Calculated properties

Calculations on a neutral Mg-on-Ca antisite in CaMg2La [Fm-3m] (32-atom cell) with MS0 yield a D(E) averaged from about 0.4 eV below to about 0.4 eV above EF of 0.782 states/eV per atom.
With GGA-PBEsol, we obtain for Mg₄PdAu₂(0001) [R3̄m, no. 166] (film thickness 7.3 Å) a work function Φ of 3.47 eV.